BAs:Zn (F-43m, [Zn] = 2.3×10²¹ cm⁻³, 6.25% of the B sublattice), neutral dopants in a periodic supercell, undoped r2SCAN lattice parameters, without SOC by r2SCAN meta-GGA (remark: the same calculation in HSE06 missed its lab check) -> theoretical change in the band gap (undoped host with as many holes in jellium) 0.038 eV, optical effective mass (undoped host with as many holes in jellium) 0.381 m_e, unscreened plasma energy (undoped host with as many holes in jellium) 2.87 eV
γ-InSe (R3m) with P on 2% of the Se sites (3.4×10²⁰ cm⁻³), bulk layered crystal, periodic array of neutral dopants, site beside 3 In (in its layer's lower half, along z), at the undoped r2SCAN+rVV10 lattice, site symmetry 3m, no spin-orbit coupling by LAK on r²SCAN+rVV10 geometries (remark: the same calculation in HSE06 missed its lab check; another form is close in energy, and other methods may prefer it) -> theoretical change in the band gap (undoped host with as many holes in jellium) 0.007 eV, rise of the absorption edge (undoped host with as many holes in jellium) 0.467 eV, optical effective mass (undoped host with as many holes in jellium) 0.505 m_e, unscreened plasma energy (undoped host with as many holes in jellium) 0.963 eV
antimony-doped 2H-WS$_2$ (P63/mmc) at a doping level of 3.7×10²⁰ atoms/cm³ (1% S-site substitution), layered bulk, neutral dopants in a periodic supercell, undoped r2SCAN+rVV10 lattice parameters, without SOC by TASK on r²SCAN+rVV10 geometries (remark: the same calculation in HSE06 missed its lab check) -> theoretical change in the band gap (undoped host with as many holes in jellium) 0.003 eV, optical effective mass (undoped host with as many holes in jellium) 0.686 m_e, unscreened plasma energy (undoped host with as many holes in jellium) 0.859 eV
ZnSe (F-43m) with P on 3.12% of the Se sites (6.9×10²⁰ cm⁻³), periodic array of neutral dopants, at the undoped r2SCAN lattice, no spin-orbit coupling by TASK on r²SCAN geometries (remark: the same calculation in HSE06 missed its lab check) -> theoretical change in the band gap (undoped host with as many holes in jellium) 0.019 eV, rise of the absorption edge (undoped host with as many holes in jellium) 0.291 eV, optical effective mass (undoped host with as many holes in jellium) 0.697 m_e, unscreened plasma energy (undoped host with as many holes in jellium) 1.17 eV
cubic SrTiO$_3$ (Pm-3m) doped with H on 1.23% of the O sites (6.2×10²⁰ cm⁻³), neutral dopants in a periodic supercell, undoped r2SCAN lattice parameters, without SOC by r2SCAN meta-GGA (remark: the same calculation in HSE06 missed its lab check) -> theoretical change in the band gap (undoped host with as many electrons in jellium) 0.052 eV, optical effective mass (undoped host with as many electrons in jellium) 0.717 m_e, unscreened plasma energy (undoped host with as many electrons in jellium) 1.09 eV
GaAlAs$_2$ (space group P-4m2) in which S replaces 1.56% of the As atoms (3.4×10²⁰ cm⁻³), chemically ordered alloy, periodic neutral impurities, r2SCAN lattice of the undoped host, spin-orbit coupling neglected by TASK on r²SCAN geometries (remark: the same calculation in HSE06 missed its lab check) -> theoretical change in the band gap (undoped host with as many electrons in jellium) -0.008 eV
Cl:CdS in the wurtzite (P6₃mc) structure at [Cl] = 5.5×10²⁰ cm⁻³, i.e. 2.78% of the S sites, neutral dopant repeated periodically, cell clamped at the dopant-free r2SCAN+rVV10 lattice, SO coupling ignored by r2SCAN meta-GGA (remark: the same calculation in HSE06 missed its lab check) -> theoretical change in the band gap (undoped host with as many electrons in jellium) -0.016 eV, rise of the absorption edge (undoped host with as many electrons in jellium) 1.077 eV, optical effective mass (undoped host with as many electrons in jellium) 0.375 m_e, unscreened plasma energy (undoped host with as many electrons in jellium) 1.43 eV
GaSb (F-43m) with Cd on 6.25% of the Ga sites (1.1×10²¹ cm⁻³), periodic array of neutral dopants, at the undoped r2SCAN+rVV10 lattice, no spin-orbit coupling by HSE06 on r²SCAN geometries (remark: this method missed its lab check) -> theoretical change in the band gap (undoped host with as many holes in jellium) -0.028 eV, rise of the absorption edge (undoped host with as many holes in jellium) 0.669 eV, optical effective mass (undoped host with as many holes in jellium) 0.349 m_e, unscreened plasma energy (undoped host with as many holes in jellium) 2.08 eV
wurtzite CdS (P63mc) with Cl on 6.25% of the S sites (1.2×10²¹ cm⁻³), periodic array of neutral dopants, at the undoped r2SCAN+rVV10 lattice, no spin-orbit coupling by TASK on r²SCAN geometries (remark: the same calculation in HSE06 missed its lab check) -> theoretical change in the band gap (undoped host with as many electrons in jellium) -0.106 eV, rise of the absorption edge (undoped host with as many electrons in jellium) 1.230 eV, optical effective mass (undoped host with as many electrons in jellium) 0.521 m_e, unscreened plasma energy (undoped host with as many electrons in jellium) 1.82 eV
InGaZnO$_4$ (R3m) containing 1.4×10²¹ cm⁻³ of Ce_Zn defects (11.1% of Zn sites), periodically doped crystal, Ga and Zn segregated by layer, neutral dopants, cell held at the pristine r2SCAN size and shape, no spin-orbit interaction by LAK on r²SCAN geometries (remark: the same calculation in HSE06 missed its lab check) -> theoretical change in the band gap (undoped host with as many electrons in jellium) 0.017 eV, rise of the absorption edge (undoped host with as many electrons in jellium) 1.343 eV, optical effective mass (undoped host with as many electrons in jellium) 0.465 m_e, unscreened plasma energy (undoped host with as many electrons in jellium) 2.01 eV
phosphorus-doped 2H-MoSe$_2$ (P63/mmc) at a doping level of 3.2×10²⁰ atoms/cm³ (1% Se-site substitution), layered bulk, neutral dopants in a periodic supercell, undoped r2SCAN+rVV10 lattice parameters, without SOC by r²SCAN on r²SCAN+rVV10 geometries (remark: the same calculation in HSE06 missed its lab check) -> theoretical change in the band gap (undoped host with as many holes in jellium) 0.004 eV, optical effective mass (undoped host with as many holes in jellium) 0.963 m_e, unscreened plasma energy (undoped host with as many holes in jellium) 0.680 eV
MgZnO$_2$(Pmc21):Al_Mg 12.5%, 2.6×10²¹ cm⁻³, chemically ordered alloy, periodic neutral impurities, r2SCAN lattice of the undoped host, spin-orbit coupling neglected by HSE06 on r²SCAN geometries (remark: this method missed its lab check) -> theoretical change in the band gap (undoped host with as many electrons in jellium) -0.304 eV, rise of the absorption edge (undoped host with as many electrons in jellium) 1.417 eV, optical effective mass (undoped host with as many electrons in jellium) 0.547 m_e, unscreened plasma energy (undoped host with as many electrons in jellium) 2.58 eV
GaAlAs$_2$ (space group P-4m2) in which Cd replaces 3.12% of the Ga atoms (3.4×10²⁰ cm⁻³), chemically ordered alloy, periodic neutral impurities, r2SCAN lattice of the undoped host, spin-orbit coupling neglected by TASK on r²SCAN geometries (remark: the same calculation in HSE06 missed its lab check) -> theoretical change in the band gap (undoped host with as many holes in jellium) 0.007 eV, optical effective mass (undoped host with as many holes in jellium) 0.465 m_e, unscreened plasma energy (undoped host with as many holes in jellium) 1.01 eV
fluorine-doped Zn$_2$SnO$_4$ (P$_{4122}$) with F substituting on 1.56% of O sites (7.7×10²⁰ cm⁻³), ordered neutral dopants, site coordinated by 3 Zn + 1 Sn, undoped-host r2SCAN lattice, point symmetry 1, no SOC by LAK on r²SCAN geometries (remark: the same calculation in HSE06 missed its lab check; another form is close in energy, and other methods may prefer it) -> theoretical change in the band gap (undoped host with as many electrons in jellium) -0.004 eV, rise of the absorption edge (undoped host with as many electrons in jellium) 0.940 eV, optical effective mass (undoped host with as many electrons in jellium) 0.399 m_e, unscreened plasma energy (undoped host with as many electrons in jellium) 1.63 eV
3C-SiC (F-43m) with B on 1.56% of the Si sites (7.6×10²⁰ cm⁻³), periodic array of neutral dopants, at the undoped r2SCAN lattice, no spin-orbit coupling by TASK on r²SCAN geometries (remark: the same calculation in HSE06 missed its lab check) -> theoretical change in the band gap (undoped host with as many holes in jellium) 0.021 eV, optical effective mass (undoped host with as many holes in jellium) 0.655 m_e, unscreened plasma energy (undoped host with as many holes in jellium) 1.26 eV
InN (P63mc) with Te on 2.78% of the N sites (8.9×10²⁰ cm⁻³), periodic array of neutral dopants, at the undoped r2SCAN lattice, no spin-orbit coupling by HSE06 on r²SCAN geometries (remark: this method missed its lab check) -> theoretical change in the band gap (undoped host with as many electrons in jellium) -0.088 eV, rise of the absorption edge (undoped host with as many electrons in jellium) 1.678 eV, optical effective mass (undoped host with as many electrons in jellium) 0.381 m_e, unscreened plasma energy (undoped host with as many electrons in jellium) 1.80 eV
cubic ZnS (F-43m) doped with Cl on 1.56% of the S sites (4.0×10²⁰ cm⁻³), neutral dopants in a periodic supercell, undoped r2SCAN lattice parameters, without SOC by TASK on r²SCAN geometries (remark: the same calculation in HSE06 missed its lab check) -> theoretical change in the band gap (undoped host with as many electrons in jellium) -0.028 eV, rise of the absorption edge (undoped host with as many electrons in jellium) 0.679 eV, optical effective mass (undoped host with as many electrons in jellium) 0.397 m_e, unscreened plasma energy (undoped host with as many electrons in jellium) 1.18 eV
BAs:Ge (F-43m, [Ge] = 1.1×10²¹ cm⁻³, 3.12% of the B sublattice), neutral dopants in a periodic supercell, undoped r2SCAN lattice parameters, without SOC by r2SCAN meta-GGA (remark: the same calculation in HSE06 missed its lab check) -> theoretical change in the band gap (undoped host with as many electrons in jellium) -0.010 eV, optical effective mass (undoped host with as many electrons in jellium) 0.372 m_e, unscreened plasma energy (undoped host with as many electrons in jellium) 2.06 eV
2H-WS2 (P63/mmc) with V on 3.12% of the W sites (5.7×10²⁰ cm⁻³), bulk layered crystal, periodic array of neutral dopants, at the undoped r2SCAN+rVV10 lattice, no spin-orbit coupling by LAK on r²SCAN+rVV10 geometries (remark: the same calculation in HSE06 missed its lab check) -> theoretical change in the band gap (undoped host with as many holes in jellium) 0.003 eV, optical effective mass (undoped host with as many holes in jellium) 0.744 m_e, unscreened plasma energy (undoped host with as many holes in jellium) 1.03 eV
InAlP$_2$ (space group P-4m2) in which Mg replaces 3.12% of the Al atoms (3.4×10²⁰ cm⁻³), chemically ordered alloy, periodic neutral impurities, r2SCAN lattice of the undoped host, spin-orbit coupling neglected by TASK on r²SCAN geometries (remark: the same calculation in HSE06 missed its lab check; the band edge that is followed isn't the host's outermost in this method) -> theoretical change in the band gap (undoped host with as many holes in jellium) 0.016 eV